formula & symmetry & theory & result \\
\hline
CaLaMg4 & Imm2 & r2SCAN meta-GGA & interband ε2 at 3 eV 5.8; interband ε2 at 5 eV 4.1 \\
ordered ScSe0.8S0.2 & Immm & r2SCAN meta-GGA & interband ε2 at 0.5 eV 21; interband ε2 at 0.75 eV 7.2; interband ε2 at 1 eV 4.9; interband ε2 at 1.25 eV 3.8; interband ε2 at 1.5 eV 3.4; interband ε2 at 2 eV 2.6 \\
La2RuZnC & P4/mmm & r2SCAN meta-GGA & interband ε2 at 3 eV 8.8; interband ε2 at 5 eV 6.3 \\
C15 CaAl2 & Fd-3m & r2SCAN meta-GGA & interband ε2 at 3 eV 12; interband ε2 at 5 eV 4.6 \\
Th4GeAsTe2 & P2/m & r2SCAN+rVV10 & interband ε2 at 0.5 eV 50; interband ε2 at 0.75 eV 24; interband ε2 at 1 eV 28; interband ε2 at 1.25 eV 13; interband ε2 at 1.5 eV 7.1; interband ε2 at 2 eV 4.1 \\
Zr3RhAl3Ge2 & P-62m & r2SCAN meta-GGA & interband ε2 at 0.5 eV 54; interband ε2 at 0.75 eV 37; interband ε2 at 1 eV 29; interband ε2 at 1.25 eV 20; interband ε2 at 1.5 eV 21; interband ε2 at 2 eV 22 \\
Sr4Ti3TaO12 & Im-3m & r2SCAN+U & interband ε2 at 3 eV 0.01; interband ε2 at 5 eV 4.2 \\
Y2IrSn & P21/m & r2SCAN meta-GGA & interband ε2 at 3 eV 12; interband ε2 at 5 eV 8.7 \\
ScAgGe2 & P4/mmm & r2SCAN meta-GGA & interband ε2 at 0.5 eV 72; interband ε2 at 0.75 eV 75; interband ε2 at 1 eV 40; interband ε2 at 1.25 eV 30; interband ε2 at 1.5 eV 24; interband ε2 at 2 eV 21 \\
Zn8GaAl2 & C2/m & r2SCAN meta-GGA & interband ε2 at 3 eV 11; interband ε2 at 5 eV 1.5 \\
La2RhIr3 & R-3m & r2SCAN meta-GGA & interband ε2 at 3 eV 15; interband ε2 at 5 eV 10 \\
YCu4Al8 & I4/mmm & r2SCAN meta-GGA & interband ε2 at 0.5 eV 78; interband ε2 at 0.75 eV 76; interband ε2 at 1 eV 51; interband ε2 at 1.25 eV 49; interband ε2 at 1.5 eV 39; interband ε2 at 2 eV 34 \\
ErNiAl2 & Cmcm & r2SCAN meta-GGA & interband ε2 at 0.5 eV 38; interband ε2 at 0.75 eV 26; interband ε2 at 1 eV 18; interband ε2 at 1.25 eV 27; interband ε2 at 1.5 eV 32; interband ε2 at 2 eV 19 \\
RuPt & P4/nmm & r2SCAN meta-GGA & interband ε2 at 0.5 eV 147; interband ε2 at 0.75 eV 135; interband ε2 at 1 eV 104; interband ε2 at 1.25 eV 68; interband ε2 at 1.5 eV 60; interband ε2 at 2 eV 34 \\
La2C2F & C2/c & r2SCAN meta-GGA & interband ε2 at 3 eV 4.6; interband ε2 at 5 eV 5.0 \\
Y2Cu2Se & R-3m & r2SCAN meta-GGA & interband ε2 at 0.5 eV 52; interband ε2 at 0.75 eV 35; interband ε2 at 1 eV 36; interband ε2 at 1.25 eV 18; interband ε2 at 1.5 eV 12; interband ε2 at 2 eV 4.2 \\
NbNiSn & P63/mmc & r2SCAN meta-GGA & interband ε2 at 0.5 eV 63; interband ε2 at 0.75 eV 53; interband ε2 at 1 eV 38; interband ε2 at 1.25 eV 25; interband ε2 at 1.5 eV 22; interband ε2 at 2 eV 19 \\
NbRh3Zn2 & P4/mmm & r2SCAN meta-GGA & interband ε2 at 3 eV 20; interband ε2 at 5 eV 11 \\
V6WGe & Pm-3 & r2SCAN meta-GGA & interband ε2 at 3 eV 21; interband ε2 at 5 eV 12 \\
LaCuAgZn3 & P-6m2 & r2SCAN meta-GGA & interband ε2 at 3 eV 6.5; interband ε2 at 5 eV 7.5 \\
Ca2Ir5InB2 & P4/mbm & r2SCAN meta-GGA & interband ε2 at 3 eV 12; interband ε2 at 5 eV 8.3 \\
Ti5NbC6 & C2/m & r2SCAN meta-GGA & interband ε2 at 0.5 eV 12; interband ε2 at 0.75 eV 8.2; interband ε2 at 1 eV 8.4; interband ε2 at 1.25 eV 9.5; interband ε2 at 1.5 eV 13; interband ε2 at 2 eV 17 \\
Ba2MgIn & Fm-3m & r2SCAN meta-GGA & interband ε2 at 0.5 eV 27; interband ε2 at 0.75 eV 46; interband ε2 at 1 eV 18; interband ε2 at 1.25 eV 15; interband ε2 at 1.5 eV 16; interband ε2 at 2 eV 18 \\
La2MgAu3Zn4 & P-4m2 & r2SCAN meta-GGA & interband ε2 at 0.5 eV 88; interband ε2 at 0.75 eV 47; interband ε2 at 1 eV 28; interband ε2 at 1.25 eV 19; interband ε2 at 1.5 eV 15; interband ε2 at 2 eV 12 \\
SrY2Mg3 & P4/mmm & r2SCAN meta-GGA & interband ε2 at 0.5 eV 68; interband ε2 at 0.75 eV 32; interband ε2 at 1 eV 20; interband ε2 at 1.25 eV 19; interband ε2 at 1.5 eV 17; interband ε2 at 2 eV 13 \\
Mn2GaN & C2/m & r2SCAN meta-GGA & interband ε2 at 0.5 eV 83; interband ε2 at 0.75 eV 54; interband ε2 at 1 eV 40; interband ε2 at 1.25 eV 31; interband ε2 at 1.5 eV 25; interband ε2 at 2 eV 19 \\
Y2Pd9In & P4/mmm & r2SCAN meta-GGA & interband ε2 at 0.5 eV 68; interband ε2 at 0.75 eV 35; interband ε2 at 1 eV 23; interband ε2 at 1.25 eV 16; interband ε2 at 1.5 eV 18; interband ε2 at 2 eV 23 \\
ScPd14Te & P4/mmm & r2SCAN meta-GGA & interband ε2 at 0.5 eV 126; interband ε2 at 0.75 eV 78; interband ε2 at 1 eV 49; interband ε2 at 1.25 eV 32; interband ε2 at 1.5 eV 27; interband ε2 at 2 eV 19 \\
Cs3Tl2AgBr9 & P-3m1 & r2SCAN+rVV10 & interband ε2 at 3 eV 1.7; interband ε2 at 5 eV 2.0 \\
Sr2Pt4Zn3Si & P-4m2 & r2SCAN meta-GGA & interband ε2 at 0.5 eV 59; interband ε2 at 0.75 eV 51; interband ε2 at 1 eV 33; interband ε2 at 1.25 eV 30; interband ε2 at 1.5 eV 23; interband ε2 at 2 eV 16 \\
ordered Cu2Sn0.5Ge0.5 & Cmcm & r2SCAN meta-GGA & interband ε2 at 3 eV 10; interband ε2 at 5 eV 7.6 \\
MgZn5Ga6 & P2/m & r2SCAN meta-GGA & interband ε2 at 3 eV 6.6; interband ε2 at 5 eV 1.4 \\